First-principles data

| compound | symmetry | system | functional | formation energy from the elements [eV/atom] |
|---|---|---|---|---|
| LaWN2 | P4/mmm | - | r²SCAN | -1.2 |
| CaSn2 | C2/m | - | r2SCAN+rVV10 | -0.5 |
| WBe2C2 | P63/mmc | - | r²SCAN | -0.2 |
| AuAlSi2 | P4/nmm | - | r²SCAN | 0.1 |
| Hf5FePd14 | P4/m | - | r²SCAN | -0.8 |
| Zn3TiO5 | P63/mmc | - | r²SCAN | -2.1 |
| NiCoMnMo4B7N7S8Cl6 | P-3 | - | r2SCAN+rVV10 | -1.2 |
| NbV7Te8 | P-3m1 | - | r2SCAN+rVV10 | -0.6 |
| Y12FeCo4Pb | Immm | - | r²SCAN | -0.2 |
| Rb3Na2SiP3 | Pnma | - | LAK | -0.5 |
| ZnPd2SiO5 | P2221 | - | r²SCAN | -1.6 |
| AlB8 | P-1 | no spin | r²SCAN | 0.0 |
| ZrSnGe | P-1 | - | r²SCAN | -0.5 |
| YZr5O9Se2F | Pmm2 | - | r²SCAN | -3.4 |
| Fe3IrCd | Pmma | - | r²SCAN | -0.1 |
| LaPtNbO6 | P21/m | - | r²SCAN | -2.4 |